Q: What does HSE give for interstitial H near the interface of SiO2 on 4H-SiC(1-100) (5.6 Å into the 4H-SiC from interface 2, bonded to 1 C at charge +1, bonded to 4 Si at charge -1) (remark: one site in one model)?
A: The net spin moment, q = 0 is 1 μ_B, the IAO partial charge on H (charge state 0) is 0.01 e and the Hirshfeld spin moment of the H atom carrying the most spin, charge state 0 is 0.27 μ_B.